First-principles data

RPBE on rescaled r2SCAN geometries gives an extra C atom in amorphous W64B20N16 (in one cell, at the most stable site, with nearby atoms W 2.12, W 2.12, W 2.13, W 2.13, W 2.21, W 2.21 Å away, without zero-point energy) (remark: not checked against measurements; a cell of the glass isn't fully settled; a learned potential made the glass) a solution energy at the most stable site per atom, relative to diamond of -0.23 eV.
GGA-PBEsol gives Si_1 on Ag(110) (remark: the same calculation in r2SCAN+rVV10 missed its lab check on barriers) a hopping diffusion barrier E_hop along the lowest-barrier direction of 0.315 eV, a surface migration energy by the hopping mechanism, second easiest direction of 1.351 eV and an adatom–substrate atom exchange barrier of 0.301 eV.
harmonic transition-state theory on optB88-vdW//rev-vdW-DF2 predicts that the reaction TiCl4* → TiCl3* + Cl* on Al-terminated γ-TiAl(110) precovered with 3.7 CH3CH(CH2)CH3 per nm² (supercell area of 1.37 nm²) (remark: the same calculation in rev-vdW-DF2 missed its lab check on clean surfaces' barriers; the barrier may be too high, as the path starts above the reactants' lowest state; the surface itself rearranges; the layer rearranges into a higher form than its reference, and a lower one may exist; may include a further rebuilding of the surface; any barrier to entering the layer is left out; may be too fast, as any rise to the separated fragments isn't counted) has a log₁₀ of the reaction probability per gas-surface collision at 300 °C, without blocking by the layer of -0.5.
PBEsol on HSE06 geometries gives a pair made of a Be-on-Ga substitution and a F-on-O substitution (BeGa–FO) in β-gallia (charge +1, spin 1/2, on the Ga site with 4 O at a mean 1.84 Å and the O site with 3 Ga at a mean 1.91 Å, about C1 symmetry, nucleus: Ga with 6 O at 1.91 to 2.13 Å, 2.13 Å from the atom with the most spin) a ⁶⁹Ga nuclear quadrupole coupling eQV_zz/h of 13.3 MHz and a ∫(ρ↑ − ρ↓) dV over the atom's Voronoi cell of -0.005 electrons.
GGA-PBEsol predicts that the band of the Si-O stretch of O bonded to Hf and Si (mixed with the umbrella of SiH3 bonded to O; antisymmetric Hf-O stretch of O bonded to Hf and Si; the lower in wavenumber of 2 such; one mode per cell) at the reacting site after the step Hf-O-H* + SiH3(NiPr2) → Hf-O-SiH3* + HNiPr2 (earlier: HfCl4 binds at O-H and loses Cl as HCl, then H2O replaces the grafted group's Cl with OH, releasing HCl (three times)) on α-cristobalite SiO2(101) slab bearing 4.9 single silanols (≡Si-OH) per square nanometer of surface (1.6 nm² surface cell) (remark: such values missed their lab check in r2SCAN+rVV10; the product may have lower forms) has a harm. freq. of 1002 cm^-1.
r²SCAN gives interstitial La in amorphous La2Si2O7 (energetically preferred site of each cell, arithmetic mean over cells) (remark: not checked against measurements; a learned potential made the glass) a (1+/3+) defect level above the top of the valence band of 3.71 eV.
HSE gives a pair made of substitutional Zn and interstitial Cr (Zn_Si–Cr_i) in elemental silicon (Si) (charge -1, spin 5/2, about C3v symmetry, nucleus: Cr with 1 Zn at 2.48 Å and 9 Si at 2.51 to 2.78 Å, part of the defect and with the most spin) a ∫(ρ↑ − ρ↓) dV over the atom's Voronoi cell of 3.941 electrons, a site-projected net spin of s character (PAW sphere) of 0.035 electrons, a l = 1 component of the spin population in the atom's PAW sphere of 0.041 electrons and an atomic d spin population ρ_d (PAW sphere) of 3.681 electrons.
r²SCAN gives an O atom (bonded to 1 In, 1 Ga and 2 Zn; to 1 Ga and 3 Zn without the defect; 2.77 Å from the defect) at interstitial H (charge -1; as H on metal; nearest metals Zn at 1.6 Å, Zn at 1.7 Å, Ga at 3.0 Å, Ga at 3.1 Å and Zn at 3.6 Å) in amorphous phase of In-Ga-Zn-O with 1:1:4 cation stoichiometry (remark: not checked against measurements; a learned potential made the glass; usually not the lowest form at this charge; without the cell's charged background, about 0.2 eV higher per unit of positive charge; with the core hole its sign may differ) an O 1s binding energy shift in the initial-state approximation, relative to the O mean in the pristine film of -0.25 eV and an initial-state oxygen 1s core-electron binding energy minus that of the same atom without the defect of -0.18 eV.
GGA-PBEsol predicts that chemical (antisite) disorder in platinum dialuminide (PtAl2) in Fm-3m (long-range atomic order 0.74, ordered limit 1, random limit 0) has a typical Pt–Pt nearest-neighbor distance of 2.76 Å, a typical shortest Pt–Al distance for each Pt atom of 2.50 Å and a typical Al–Al nearest-neighbor distance of 2.72 Å.
DD-PBE0 on HSE06 geometries predicts that a pair made of a Ca-on-Al substitution and interstitial Cu (Ca_Al–Cu_i) in alpha-aluminium oxide (charge state +2, total spin 1, approximate point group C1) has a net spin magnetization summed over all Al sites of -0.01 electrons, a net spin magnetization summed over all Ca sites of 0.00 electrons, a net spin magnetization summed over all Cu sites of 1.05 electrons and a net spin magnetization summed over all O sites of 0.97 electrons.
DD-r2SCAN gives a Te-on-O substitution (TeO) in bixbyite indium sesquioxide (net magnetization 1 μB (q = +1), 0 μB (q = 0)) (remark: one charge is never the lowest (negative U)) a generalized coordinate change ΔQ, charge states +1/0 of 6.20 amu^½ Å and a ΔR_max between charge states +1 and 0 of 0.38 Å.
optB88-vdW//rev-vdW-DF2 gives MoO2Cl2* → MoOCl2* + O* on Mo(110) precovered with 3.6 C2H5/nm² (supercell area of 1.12 nm²) (remark: the same calculation in rev-vdW-DF2 missed its lab check on clean surfaces' barriers; the layer rearranges into a higher form than its reference, and a lower one may exist; it may split as it lands) an activation energy from the adsorbed reactant of 0.09 eV.
r2SCAN ΔSCF predicts that an In atom (neighbours O at 2.11, 2.14, 2.25, 2.30 and 2.47 Å; H at 1.84 Å; nearest metal In at 3.15 Å; 1.84 Å from the defect) at an O vacancy with one H 2.1 Å away (charge -1; as H on metal; the missing O was bonded to 3 In and 1 Zn; the metals nearest to the vacant site are Zn at 1.7 Å, In at 1.7 Å, In at 2.1 Å, In at 2.6 Å and Zn at 3.6 Å) in amorphous phase of In-Ga-Zn-O with 2:1:2 cation stoichiometry (remark: not checked against measurements; a learned potential made the glass; it may ionize in a larger cell; metals trap two of the electrons, and in HSE06 such forms are almost never as stable as charge +1; without the cell's charged background, about 0.2 eV higher per unit of positive charge) has an indium 3d core-level binding energy minus its mean value in the film without defects of -0.26 eV.
r2SCAN-D4/SMD//B3LYP-D4 with no outer waters gives the aqueous conversion of [Ce(C6H15NO3)(H2O)5]³⁺ (capped square antiprismatic, doublet, ligand bound by 3 alcohol OH and 1 amine N, protonated at coordinated alcohol O ×3) to [Ce(C6H15NO3)(H2O)6]³⁺ (bicapped square antiprismatic, doublet, ligand bound by 3 alcohol OH and 1 amine N, protonated at coordinated alcohol O ×3) (balanced by liquid water; ligand, in any protonation state: triethanolamine) (remark: not checked against measurements; Ce's f orbital was held fixed, which can move it by several kJ/mol) a standard-state Gibbs free energy change (25 °C) of 15.6 kJ mol⁻¹.
r2SCAN molecular dynamics predicts that the recoil ejection of N from the surface of TiN(111), with a full layer of F in the places of the next N (individual trajectory of nitrogen recoiling perpendicularly outward from 2.45 Å below the slab's highest atom, initial kinetic energy 17.59 eV, 6 N–Ti bonds to the surface, 0 K, 0.93 nm² cell) has an instantaneous E_k of N in the surface-normal direction at 3.53 fs of 15.54 eV, an instantaneous E_k of N in the surface-normal direction at 7.41 fs of 12.18 eV, an instantaneous E_k of N in the surface-normal direction at 11.01 fs of 10.19 eV, an instantaneous E_k of N in the surface-normal direction at 15.86 fs of 7.36 eV, an instantaneous E_k of N in the surface-normal direction at 21.78 fs of 4.56 eV and an instantaneous E_k of N in the surface-normal direction at 27.89 fs of 3.14 eV.
r²SCAN gives a hydroxyl's O at interstitial H (charge -1; with two electrons trapped on metals) in amorphous In-Ga-Zn oxide (In:Ga:Zn = 2:1:3) (remark: such values missed their lab check; a learned potential made the glass; most sites may ionize in a larger cell; some sites aren't minima in HSE06; most sites include a lasting rearrangement of the glass; most sites are probably less stable than at charge +1) a ⟨abs(C_Q)⟩ of ¹⁷O over 4 sites bonded to 3 Zn of 4.41 MHz.
r²SCAN predicts that an additional F atom in a-Hf41Si11N48 (in one cell, at the highest saddle of the easiest endless path, with nearby atoms Hf 2.04, Hf 2.20, Hf 2.27, N 2.31 Å away, without zero-point energy) (remark: not checked against measurements; for H in metallic glasses such barriers are mostly above the measured ones; a learned potential made the glass) has an energy barrier to permeation per permeating atom measured from gas-phase F2 of -2.68 eV and an E_a for diffusion of 2.30 eV.
B3LYP-D4/C-PCM gives the aqueous cleavage of the Si-O bond of Si(NH2)2(OH)-OSiH3 (a cluster model of silicon oxynitride) by HO2⁻ (keeping its O-O bond) (3 additional explicit water molecules, 1 M etchant, associative mechanism) (remark: this method missed its lab check; probably overstates the barrier, as another protonated group would leave first) a free energy rise between the two structures that determine the ωB97M-V barrier (25 °C) of 60.4 kJ mol⁻¹.
HSE gives oxygen vacancy near the HfO2/GaN(0001) interface (4.7 Å into amorphous HfO2 from interface 2 (N face, (000-1), of GaN), site bonded to 3 Hf, E_F at the GaN VBM, relative to O2 molecules) (remark: one site in one model; not checked against measurements) a defect formation energy in charge state +1 of 3.09 eV and a defect formation energy in charge state 0 of 6.33 eV.
r²SCAN predicts that O on C's site next to S on C's site in 4H-SiC in P63mc (4H polytype, charge +2, on the C site with 4 Si at 1.89 Å) (remark: such values missed their lab check) has an initial-state chemical shift of the C 1s binding energy with respect to the defect-free host, averaged over 2 atoms located 2.6 Å from the center of the defect of 0.82 eV, an initial-state chemical shift of the C 1s binding energy with respect to the defect-free host, averaged over 2 atoms located 2.9 Å from the center of the defect of 0.90 eV, a C 1s XPS binding energy shift from the pristine host (initial-state approximation, one atom 3.4 Å away from the defect center) of 0.99 eV, a C 1s XPS binding energy shift from the pristine host (initial-state approximation, one atom 3.5 Å away from the defect center) of 1.01 eV and an initial-state chemical shift of the C 1s binding energy with respect to the defect-free host, averaged over 2 atoms located 4.0 Å from the center of the defect of 0.70 eV.
r2SCAN+rVV10 gives Hf0.5Zr0.5O2 (polar orthorhombic Pca2₁) doped with Sc on 12.5% of the cation sublattice and charge-balanced by vacancies on 3.12% of O sites (ε = 0% (biaxial), (001) film, Hf14Zr14Sc4O62 SQS supercell, uniform P reversal, spacer and polar layers trading places) a V/N_cation at the transition state of 33.43 Å³ and a calculated energy band gap (at the transition state) of 4.28 eV.
harmonic transition-state theory on RPBE//rev-vdW-DF2 gives the reaction Si2H6* → SiH3SiH2* + H* on Ni/Si-terminated NiSi(111) precovered with 1.9 dmap per nm² (1.54 nm² cell, dmap: 1-dimethylamino-2-propoxide) (remark: an adsorbed state may be short-lived; the layer has a lower arrangement that the search missed; the surface itself rearranges; the reactant is unbound in this method, so this means little) a log10 of the forward rate constant in s⁻¹ at 200 °C of 12.8, a log10 of the forward rate constant in s⁻¹ at 300 °C of 12.9 and a log10 of the forward rate constant in s⁻¹ at 400 °C of 12.9.
r²SCAN gives interstitial H next to interstitial H in cubic Sc2O3 in Ia-3 (charge 0, C1 symmetry, atom: one of the defect's two H, with 1 H and 3 Sc as neighbours) (remark: the structure may be metastable in r2SCAN) a largest wavenumber from the one-atom partial Hessian (rest of the lattice frozen) of 3153 cm^-1, a middle principal Einstein frequency of the atom with the rest of the lattice held fixed of 633 cm^-1 and an Einstein wavenumber along the softest principal axis (all other atoms fixed) of 585 cm^-1.
HSE predicts that a pair made of a W-on-In substitution and interstitial O (W_In–O_i) in indium gallium zinc oxide (InGaZnO4) in P2/m (ordered cation arrangement, at the In site with 6 O nearest neighbours, mean distance 2.19 Å, net magnetization 1 μB in charge state +2 and 0 μB in charge state +1, metastable structure in charge state +1) (remark: one charge is never the lowest (negative U)) has a generalized coordinate change ΔQ, charge states +2/+1 of 4.53 amu^½ Å and a ΔR_max between charge states +2 and +1 of 0.25 Å.